First-principles data

Q: What does r2SCAN give for La6Rh3Pt (P21/m)?
A: The minimum La–Rh interatomic distance is 2.77 Å and the minimum La–Pt interatomic distance is 3.01 Å.

Q: What does r²SCAN+rVV10 give for Rb2Er2TeS6 (C2/m)?
A: The minimum Te–S interatomic distance is 2.67 Å, the minimum Er–S interatomic distance is 2.71 Å and the minimum Rb–S interatomic distance is 3.31 Å.

Task: estimate the r2SCAN result for Na3LaTi2Nb2O12 (C2).
Answer: minimum Ti–O interatomic distance 1.81 Å, minimum Nb–O interatomic distance 1.86 Å, minimum Na–O interatomic distance 2.39 Å and minimum La–O interatomic distance 2.44 Å

Task: estimate the r2SCAN result for Rb2CdP2O6 (R-3m).
Answer: minimum P–O interatomic distance 1.53 Å, minimum Cd–O interatomic distance 2.30 Å and minimum Rb–O interatomic distance 2.96 Å

Q: What does r2SCAN give for Hf3NbMn8 (P3m1)?
A: The shortest Mn–Mn distance is 2.50 Å, the minimum Hf–Mn interatomic distance is 2.95 Å and the minimum Hf–Nb interatomic distance is 2.95 Å.

Q: What does r2SCAN give for parahopeite (Zn3(PO4)2·4H2O)?
A: The minimum H–O interatomic distance is 0.98 Å, the minimum P–O interatomic distance is 1.54 Å and the minimum Zn–O interatomic distance is 1.93 Å.

Task: estimate the r²SCAN+U result for CrTa2O6 (C2/m).
Answer: minimum Ta–O interatomic distance 1.81 Å and minimum Cr–O interatomic distance 2.02 Å

Task: estimate the r2SCAN result for CsSn4O8 (I4/m).
Answer: minimum Sn–O interatomic distance 2.07 Å and minimum Cs–O interatomic distance 3.26 Å